Task: estimate the HSE06 hybrid DFT result for CaCuAl (P4/nmm, no. 129) (in the CaPtAl lattice).
Answer: electronic density of states near the Fermi level (within about 0.2 eV) 0.398 states/eV per atom

Q: What does GGA-PBEsol give for Al5P2AsSb2 (R3m, no. 160)?
A: The lowest zone-center optical phonon frequency (negative if imaginary) is 39.49 cm-1.

Task: estimate the r²SCAN+rVV10 result for Sn2PbGeSe2Te2 (Pm) (+1.6% biaxial strain in the (001) plane).
Answer: first-shell Te bond distance (max.) 3.671 Å and lattice strain Δd/d0 of the (001) planes -0.700 %

Task: estimate the r2SCAN meta-GGA result for MgSc2HfO6 (R3, no. 146) (remark: without LO-TO splitting).
Answer: ω_max(Γ) 676 cm-1

Q: What does r2SCAN meta-GGA give for Na3HF2 (Immm, no. 71) ([001] axis strained uniaxially by +1.6%)?
A: The average volume per atom is 12.7 Å3/atom.

Q: What does DFT-LDA give for KNaHgTe2 (I-4m2, no. 119)?
A: The formation enthalpy is -0.68 eV/atom.

Q: What does r2SCAN meta-GGA give for InB3P2As2 (Cm, no. 8)?
A: The formation enthalpy is -0.05 eV/atom.

Task: estimate the HSE06 hybrid DFT result for Cu2GeSSe2 (Cmc2_1, no. 36).
Answer: calculated minimum direct band gap 0.999 eV

Task: estimate the GGA-PBEsol result for Cs2KMoBrF5 (I4mm) (-3% biaxial strain in the (001) plane).
Answer: largest on-site spin moment 1.869 μB, E(ε) − E(0) 3.692 meV per atom and average in-plane stress (tensile positive) -0.548 GPa

Q: What does HSE06 hybrid DFT give for La2PTe (R-3m, no. 166)?
A: The calculated band-gap energy is 0.00 eV.

Q: What does GGA-PBEsol give for ScGaAlN3 (P6_3mc, no. 186) (remark: without LO-TO splitting)?
A: The ω_max(Γ) is 764 cm-1.

Task: estimate the HSE06 hybrid DFT result for RuAl5 (P-3m1, no. 164).
Answer: lowest zone-center optical phonon frequency (negative if imaginary) 76.66 cm-1

Q: What does r2SCAN meta-GGA give for BiSbOSe2 (Cmc2_1, no. 36)?
A: The direction-averaged hole mass mh (harmonic mean) is 0.505 m₀ and the highest phonon frequency at q = 0 for the cell used in the calculation is 411.9 cm-1.

Q: What does PET-OMat-S (machine-learned potential) give for Ba4Mg2AgAuSn4 (Imm2, no. 44)?
A: The G_VRH is 15.54 GPa, the Young's modulus (Voigt–Reuss–Hill average) is 39.85 GPa, the isotropic Poisson ratio (VRH) is 0.282, the aggregate compressional wave velocity VP is 3.035 km s⁻¹, the shear sound speed (polycrystalline) is 1.672 km s⁻¹ and the elastic-constant Debye temperature TD is 170.8 K.

Q: What does MGGAC give for CaLaPdZn2 (Imm2) (+2.4% biaxial strain in the (100) plane, other dimensions held)?
A: The electronic density of states near the Fermi level (within about 0.2 eV) is 0.708 states/eV per atom.

Task: estimate the GGA-PBEsol result for Hg7Se4Te3 (R3m, no. 160) (remark: doubtful).
Answer: electronic density of states near the Fermi level (within about 0.4 eV) 0.431 states/eV per atom

Q: What does optB86b-vdW give for Mg2Hf2AsP3 (Pm)?
A: The electronic density of states near the Fermi level (within about 0.2 eV) is 0.172 states/eV per atom.

Task: estimate the MACE-MPA-0 (machine-learned potential) result for ordered Cd0.5Zn0.5Te (I-42d, no. 122).
Answer: formation enthalpy -0.49 eV/atom

Q: What does HSE06 hybrid DFT give for ordered Mo0.5W0.5O3 (Pma2, no. 28)?
A: The average distance d_avg from Mo to the 6 nearest atoms is 1.931 Å.

Q: What does MACE-MPA-0 (machine-learned potential) give for Ti2Mn2Ru (R-3m, no. 166) (remark: doubtful: it relaxed to a cell whose proportions differ from the given one's by over 8%)?
A: The stiffness matrix element C44 is 19.13 GPa, the isotropic Poisson ratio (VRH) is 0.385, the aggregate compressional wave velocity VP is 5.429 km s⁻¹, the shear sound speed (polycrystalline) is 2.350 km s⁻¹ and the elastic-constant Debye temperature TD is 333.4 K.

Q: What does GGA-PBEsol give for MoNb (Fd-3m, no. 227) (remark: doubtful)?
A: The electronic density of states near the Fermi level (within about 0.2 eV) is 0.671 states/eV per atom and the Fermi-surface average of vF is 7.191 10⁵ m/s.

Q: What does GGA-PBEsol give for BeHg3S2Se2 (Fmm2) (+2% biaxial strain in the (001) plane) (remark: without LO-TO splitting)?
A: The ω_max(Γ) is 518 cm-1.

Q: What does r2SCAN meta-GGA give for RbBaCO3F (P-6m2, no. 187) (remark: without LO-TO splitting)?
A: The ω_max(Γ) is 1414 cm-1.

Task: estimate the r2SCAN meta-GGA result for V4WRu (Cmmm, no. 65) (-2% (001) biaxial strain).
Answer: lowest zone-center optical phonon frequency (negative if imaginary) 184.7 cm-1

Task: estimate the r2SCAN meta-GGA result for ordered MgS0.5Se0.5 (P3m1, no. 156).
Answer: relative energy vs. the R-3m polymorph -0.23 meV per atom

Task: estimate the SG4 result for SnPb4SeTe4 (C2/m, no. 12) ([001] axis strained uniaxially by +2%).
Answer: E(ε) − E(0) 1.573 meV per atom and uniaxial stress (+ tensile, − compressive) 0.815 GPa

Task: estimate the PET-OMAD-S (machine-learned potential) result for WPt2 (Immm) (-2.25% uniaxial strain along [100], other dimensions held).
Answer: E(ε) − E(0) 12.70 meV per atom and uniaxial stress (+ tensile, − compressive) -12.60 GPa

Task: estimate the sX-LDA result for LaPtAl3 (I4mm).
Answer: average volume per atom 19.7 Å3/atom

Task: estimate the r2SCAN meta-GGA result for ZrNbAlC (P-3m1, no. 164).
Answer: electron-phonon resistivity at 300 K 38.8 μΩ·cm

Task: estimate the GGA-PBEsol result for BaPt3Cu2 (P6/mmm, no. 191).
Answer: electron-phonon resistivity at 300 K 21.7 μΩ·cm

Task: estimate the SevenNet-l3i5 (machine-learned potential) result for BaInGa2Ge (Imm2, no. 44).
Answer: formation enthalpy -0.37 eV/atom

Task: estimate the HSE06 hybrid DFT result for TaVIr2 (I-4m2) (on the lattice of TaCoIr2) (remark: without LO-TO splitting).
Answer: ω_max(Γ) 317 cm-1